{"formula": "W2S5O", "sg": "I4/mmm", "xc": "PET-OMAD-S (machine-learned potential)", "remark": "doubtful: the cell and its end members may not have kept one structure", "enthalpy of mixing ΔH_mix from the Pm-3m end members WO3 and WS3 [meV atom⁻¹]": 16.26}
{"formula": "WSO2", "sg": "P4/mmm", "xc": "GGA-PBEsol", "remark": "doubtful: the cell and its end members may not have kept one structure", "enthalpy of mixing ΔH_mix from the Pm-3m end members WO3 and WS3 [meV atom⁻¹]": 14.35}